[r2SCAN] TiNbAl2 (space group Amm2), (001) surface: γ_surf = 1.85 J m-2
[HSE06] AgAlI4 (space group Pnma): calculated band gap = 3.77 eV
[r2SCANh] Ag12Hg6PdGe5S24 (space group P1): net magnetization = 0.00 Bohr magnetons per atom
[the study of doping limits (r2SCAN+rVV10, against HSE06's band edges)] Pb2PtSn3O12 (space group Cmmm): p-type doping limit relative to the valence band maximum = -0.29 eV, EC − EF at the n-type doping limit = -1.52 eV
[r2SCAN+rVV10] NaLiCd2Al2F12 (space group #142): net magnetization = 0.00 Bohr magnetons per atom
[r2SCAN] rutile NbO2 (space group P42/mnm), (100) surface: vacuum work function = 4.93 eV
[r2SCAN] Sr7Pd8AuF48 (space group #2): formation enthalpy = -2.39 eV per atom
[HSE06] ZrSe2 (space group #164): V/N = 28.2 Å^3/atom